{"compound": "monoclinic copper germanate", "space_group": "P21/c, #14", "system": "(010) slab, 10.1 Å film", "method": "r²SCAN", "remark": "doubtful: two programs disagree under PBEsol", "maximum spin magnetic moment on a single atom [Bohr magnetons]": 0.689}
{"compound": "Li2MnTeO6", "space_group": "R3", "system": "P substituting for O (site 2 of 2), 8.33% P", "method": "r²SCAN", "maximum spin magnetic moment on a single atom [Bohr magnetons]": 2.897}
{"compound": "rhombohedral AgF6Re", "space_group": "R-3, #148", "system": "Fe substituting for Re (Fe_{Re}), 1 in 4", "method": "PBEsol", "remark": "doubtful: two programs disagree under PBEsol", "maximum spin magnetic moment on a single atom [Bohr magnetons]": 3.524}
{"compound": "α-technetium trichloride", "system": "Ru substituting for Tc (Ru_{Tc}), 1 in 6", "method": "r2SCAN+rVV10", "remark": "doubtful: the cells may be in different spin or electronic states, so their differences needn't come from the stated change", "maximum spin magnetic moment on a single atom [Bohr magnetons]": 0.991}
{"compound": "Cl6Cs2FeLi", "system": "(110)-oriented slab, about 14 Å thick, with F for the outermost Cl", "method": "HSE06", "maximum spin magnetic moment on a single atom [Bohr magnetons]": 4.170}
{"compound": "delafossite LaCuO2", "space_group": "R-3m", "system": "Ti substituting for Cu, 1 in 8", "method": "HSE06", "remark": "doubtful: differences from other cells or methods may come from unequal k-meshes, smearings or other settings", "maximum spin magnetic moment on a single atom [Bohr magnetons]": 1.276}
{"compound": "orthorhombic AgCs4I3", "space_group": "Cmmm, #65", "system": "Te substituting for I (Te_{I}) (site 2 of 2), 1 in 12", "method": "r2SCANh", "remark": "doubtful: differences from other cells or methods may come from unequal k-meshes, smearings or other settings", "maximum spin magnetic moment on a single atom [Bohr magnetons]": 0.477}
{"compound": "Mg4Sc4CoNi", "space_group": "Cmmm", "method": "r²SCAN", "remark": "doubtful", "maximum spin magnetic moment on a single atom [Bohr magnetons]": 1.468, "mixing enthalpy with respect to I4/mmm Mg2Sc2Co and I4/mmm Mg2Sc2Ni [meV/atom]": 12.11}